Crystal	System	Method	Remark	Result
amorphous HfO$_2$ with 6.7 OH per nm² after the reaction O-H* + Ru(C$_6$H$_6$)(chd) → O-Ru(C$_6$H$_6$)(chd·H)*	reaction Ru(C6H6)(chd·H)* + H2 → Ru(chd·H)(H2)* + C6H6 (with the co-reactant's H-H bond parted), 1.19 nm² surface unit cell, gas-phase pressure of 10 Pa	transition-state theory on r²SCAN+rVV10	not checked against measurements; a lower path may exist; a structure isn't fully relaxed; one patch of a glass that a learned potential made; the saddle may be that of another motion; with estimated vibrations	log10 of the prefactor of the reaction from the adsorbed state in s⁻¹ at 250 °C 11.1; log10 of the rate constant from the adsorbed state in s⁻¹ at 250 °C -2.7
clean W(110) surface	reaction C4H9S* + H2O → BuSH + OH* at a full inhibitor layer of butanethiol (bound by BuSH → C4H9S* + ½ H2; 6.1 per nm²), 1.48 nm² surface unit cell, gas-phase pressure of 10 Pa	transition-state theory on rev-vdW-DF2//r²SCAN+rVV10	r2SCAN+rVV10 missed its lab check on layers' densities and losses	base-10 logarithm of the reverse rate coefficient in s⁻¹ at 250 °C 11.8; E$_a$,des of the gaseous product at 250 °C (Arrhenius) 0.94 eV; log10 k in s⁻¹ for the product desorption step at 250 °C 9.6; log10 of the reaction probability per surface collision at 250 °C -10.6
clean Cu(111) surface	(cyclopentadienyl)tris(dimethylamido)hafnium adsorbed on a full inhibitor layer of thiophene (bound by thiophene → C4H3S* + ½ H2; 4.7 per nm²), less one molecule per cell,, 1.48 nm² surface unit cell, gas-phase pressure of 10 Pa	transition-state theory on optB88-vdW//r²SCAN+rVV10	not checked against measurements; the inhibitors move aside, over an unknown barrier; with estimated vibrations	log10 θ$_{eq}$ of the intact molecule at 250 °C, neglecting reactions -7.3
clean TiN(100) surface	reaction WCl5 → WCl4* + Cl* at a full inhibitor layer of butanethiol (bound by BuSH → C4H9S* + ½ H2; 5.6 per nm²), 1.78 nm² surface unit cell, gas-phase pressure of 10 Pa	transition-state theory on r²SCAN+rVV10	not checked against measurements; from a constrained structure, not a true saddle; the inhibitors move aside, over an unknown barrier; the reference layer relaxed to a lower form; the top is only an upper limit; the top may be a constrained point on the way into the layer; with estimated vibrations	log10 of the prefactor of the reaction from the adsorbed state in s⁻¹ at 400 °C 11.0; log10 of the rate constant from the adsorbed state in s⁻¹ at 400 °C -8.0
β-Si3N4(0001) with 6.0 OH and 6.0 NH per nm², carrying the product of Ru(chd)(CO)3 → Ru(chd)(CO)2* + CO	reaction Ru(chd)(CO)2* + H2 → Ru(chd)(CO)(H2)* + CO, 1.50 nm² cell	ωB97M-V//r²SCAN+rVV10	not checked against measurements; the reference surface relaxed to a lower form; the slab has a lower form	energy barrier with respect to the adsorbed state 1.37 eV; energy of the transition state with respect to the separated reactants 1.28 eV; highest barrier measured from an on-path minimum 1.64 eV; ΔE$_r$ for forming the adsorbed products from the non-interacting reactants 0.81 eV; ΔE$_{rxn}$ (separated reactants → separated products) 0.94 eV; desorption energy E$_{des}$ of the gas-phase product 0.13 eV
clean Mo(110) surface	MoO2Cl2 adsorbed on a full inhibitor layer of (dimethylamino)dimethyl(3,3,3-trifluoropropyl)silane (bound by SiMe2(C2H4CF3)(NMe2) → SiC7H15NF3* + ½ H2; 2.0 per nm²), less one molecule per cell,, 1.54 nm² surface unit cell	transition-state theory on optB88-vdW//r²SCAN+rVV10	not checked against measurements; with estimated vibrations	Arrhenius E$_a$ for molecular desorption at 400 °C 4.95 eV; log10 of the first-order rate constant for molecular desorption in s⁻¹ at 250 °C -29.5; log10 of the first-order rate constant for molecular desorption in s⁻¹ at 400 °C -18.9; log10 of the first-order rate constant for molecular desorption in s⁻¹ at 550 °C -12.2
amorphous SiO2 with 4.1 OH per nm²	dicobalt hexacarbonyl tert-butylacetylene adsorbed on a full inhibitor layer of (dimethylamino)trimethylsilane (bound by SiMe3(NMe2) + H* → SiC3H9* + C2H7N; 2.8 per nm²), less one molecule per cell,, 1.45 nm² cell	transition-state theory on r²SCAN+rVV10	not checked against measurements; one patch of a glass that a learned potential made; the slab has a lower form; with estimated vibrations	Arrhenius E$_a$ for molecular desorption at 250 °C 0.74 eV; base-10 logarithm of the Arrhenius A factor for non-dissociative desorption in s⁻¹ at 250 °C 18.9; log10 of the first-order rate constant for molecular desorption in s⁻¹ at 150 °C 10.1; log10 of the first-order rate constant for molecular desorption in s⁻¹ at 250 °C 11.8; log10 of the first-order rate constant for molecular desorption in s⁻¹ at 350 °C 12.9
clean Ru(0001) surface	tricarbonyl(trimethylenemethane)ruthenium adsorbed on a full inhibitor layer of phenylphosphonic acid (bound by PhPO3H2 → PC6H6O3* + ½ H2; 1.9 per nm²), less one molecule per cell,, 1.57 nm² surface unit cell	r²SCAN+rVV10	not checked against measurements	energy of molecular adsorption, with negative values meaning bound -3.95 eV